- SiO2 (amorphous, densified), one NH3 molecule, at one cell's lowest site, centred 2.89 Å from the nearest atom of the undisturbed glass, closest contact H to O 2.24 Å, at rest: r²SCAN+rVV10 (remark: the glass is a bond-switching model) harmonic wavenumber ν̃ of the highest-frequency guest mode in a rigid glass matrix 3590 cm-1, rigid-host harmonic frequency ω of guest mode 2 (in descending order of frequency) 3550 cm-1, 3rd highest harmonic vibrational wavenumber of the guest in the rigid glass 3450 cm-1, 4th highest harmonic frequency of the guest (host atoms fixed) 1650 cm-1, 5th highest harmonic frequency of the guest (host atoms fixed) 1630 cm-1, 6th highest harmonic frequency of the guest (host atoms fixed) 1100 cm-1